PBEsol+D3 gives CdZn<sub>7</sub>O<sub>8</sub> in P3m1, trigonal (under biaxial strain of -2% in the (11-20) plane) a calculated E<sub>g</sub> (direct) of 0.277 eV. rSCAN predicts that Pb<sub>2</sub>HfZrO<sub>6</sub> in Fm-3m, cubic (using the Pb<sub>2</sub>HfTiO<sub>6</sub> cell parameters) has an electron band mass of 0.27 mₑ. rVV10 predicts that C<sub>10</sub>H<sub>2</sub>CuF<sub>12</sub>O<sub>4</sub> in P-1, triclinic (remark: without LO-TO splitting) has a highest optical phonon frequency at Γ of 3186 cm-1. MS2 predicts that CaIn<sub>2</sub>S<sub>4</sub> in I422, tetragonal has an electron band mass of 0.30 mₑ. GGA-PBEsol gives CoAgCu<sub>6</sub> in P2/m, monoclinic a formation enthalpy of 0.14 eV atom⁻¹. r²SCAN gives MgPd<sub>5</sub>Al<sub>4</sub> in P4/mmm, tetragonal (biaxially strained by -3% in the (100) plane, cell otherwise fixed) (remark: doubtful) an E(ε) − E(0) of 27.79 meV per atom. rev-vdW-DF2 gives W3MoSe4Te4 in Cm (+2% uniaxial strain along [100], other dimensions held) (remark: doubtful) an electron band mass of 0.55 mₑ. GGA-PBEsol gives MoRu<sub>2</sub>Ni in P4/mmm, tetragonal (ε_[100] = -0.8%, uniaxial) a N(E) within ~0.2 eV of E<sub>F</sub> of 0.703 states/eV per atom, a mean carrier speed at the Fermi energy of 4.419 10⁵ m/s, an E(ε) − E(0) of 0.947 meV per atom and a uniaxial stress (tension positive) of -2.656 GPa. r²SCAN predicts that Mn<sub>2</sub>SiGe in P2<sub>1</sub>, monoclinic (remark: doubtful) has a frequency of the lowest Γ-point optical mode (negative values denote imaginary frequencies) of 143.6 cm-1. GGA-PBEsol gives Hf<sub>3</sub>PdSi<sub>3</sub> in C2/m, monoclinic a V/N of 16.4 A^3/atom. r²SCAN gives Cd<sub>7</sub>S<sub>3</sub>SeTe<sub>3</sub> in R3m, rhombohedral a crystal density of 6.649 g/cm³, an average nearest-neighbor distance ⟨d<sub>NN</sub>⟩ of 2.857 Å, an a-axis lattice constant of 4.066 Å, a lattice parameter c of 70.40 Å and a mean bond length between the Cd site and its 6 nearest neighbours of 2.888 Å. GGA-PBEsol gives Cu<sub>2</sub>ZnSiSe<sub>2</sub>Te<sub>2</sub> in C2, monoclinic a bulk modulus of 65 GPa.